Simulation summary

With RPBE//r2SCAN+rVV10, we obtain for the reaction HCl(g) → HCl(surface, split or whole) on HCl-adsorbed rutile SnO2(110) (surface density 2.3 HCl nm⁻², no preadsorbed species) (1.29 nm² cell) (remark: not checked against measurements; sensitive to the slab's thickness) a mean energy of reaction for building up this coverage from zero of -1.53 eV and a mean energy change of the reaction on going from 1.6 nm⁻² to this coverage of -1.45 eV.

With PBEsol ΔSCF on r2SCAN geometries, we obtain for a Hf atom (bonded to 6 O at 2.03 to 2.38 Å and 1 Cl at 2.64 Å; bonded to the added Cl; 3.5 Å into the amorphous HfO2 from the electrode's outer plane) at interstitial Cl (2.3 Å into the amorphous HfO2 from the electrode's outer plane) in a stack of sandwich of non-crystalline HfO2 between TiN(001) slabs (oxygen content raised by 5.2 atoms per nm²) (remark: atoms' shifts narrowly missed their lab check; one small model of the interface; the stack has a lower, rebuilt form; includes a wider rearrangement of the stack; the frozen core made Hf's shifts 21% too large in test molecules) a Hf 4f chemical shift relative to the same atom in the absence of the defect of -0.37 eV, a contribution of initial-state effects to the hafnium 4f XPS shift compared with the same atom without the defect of -0.43 eV and a final-state (screening) contribution to the Hf 4f binding energy shift relative to the same atom in the defect-free structure of 0.06 eV.